DFT results

[GGA-PBEsol] Si₂CGe in #156, B dopant on a C site (site 2 of 2), x_B = 25%: density of states within about 0.4 eV of the Fermi level = 0.169 states/eV per atom
[GGA-PBE] HfTiN₂ in #129, C dopant on a N site (next to 5 Hf and 1 Ti), x_C = 25%: density of states within about 0.4 eV of the Fermi level = 0.356 states/eV per atom
[rSCAN] ZrNb₂ in #227, Hf dopant on a Zr site, x_Hf = 25%: density of states within about 0.4 eV of the Fermi level = 1.581 states/eV per atom
[GGA-PBEsol] D03 Fe₃Ni, neutral Ni vacancy, 32-site supercell: density of states within about 0.4 eV of the Fermi level = 1.086 states/eV per atom, spin polarisation near the Fermi level = -41.87 %, net spin moment of the cell = 66.92 μB, largest spin moment on one atom = 2.687 μB
[vdW-DF] CrSi₂ in #139, Re dopant on a Cr site, 1 of 9 replaced: density of states within about 0.4 eV of the Fermi level = 0.154 states/eV per atom
[TPSS] NaAlSi in #129: density of states within about 0.4 eV of the Fermi level = 0.138 states/eV per atom
[GGA-PBEsol] CoNiSi4 in P4/mmm, Au substituting for Ni, 1 in 4: density of states within about 0.4 eV of the Fermi level = 0.186 states/eV per atom
[GGA-PBE] α-ZrSi in Pnma, Nb substituting for Zr, under -0.75% of biaxial strain in the (010) plane, 25% Nb: density of states within about 0.4 eV of the Fermi level = 0.400 states/eV per atom
[PBE+D3(BJ)] TiPtSe₂Te₂ in #156, Bi dopant on a Te site (site 2 of 4), x_Bi = 25%: density of states within about 0.4 eV of the Fermi level = 0.461 states/eV per atom
[GGA-PBE] MoNiSi₄ in #12: density of states within about 0.4 eV of the Fermi level = 0.326 states/eV per atom
[LDA] TiS2 in P-3m1, neutral H interstitial, 27-atom cell (remark: doubtful): density of states within about 0.4 eV of the Fermi level = 0.265 states/eV per atom
[GGA-PBEsol] SrHfNi₂Bi₂ in #160, Al dopant on a Ni site (4-fold site), x_Al = 12.5%: density of states within about 0.4 eV of the Fermi level = 0.360 states/eV per atom
[GGA-PBE] CaCdZn₄Ge₂ in #166, neutral Ge vacancy, 32-site supercell: density of states within about 0.4 eV of the Fermi level = 0.337 states/eV per atom
[r²SCAN] SnPtTe₄ in #10: density of states within about 0.4 eV of the Fermi level = 0.362 states/eV per atom
[GGA-PBE] Pd2Si in P31m, Ag substituting for Pd (4-fold site), 1 in 18: density of states within about 0.4 eV of the Fermi level = 0.166 states/eV per atom
[GGA-PBEsol] SnC in R3m: density of states within about 0.4 eV of the Fermi level = 0.087 states/eV per atom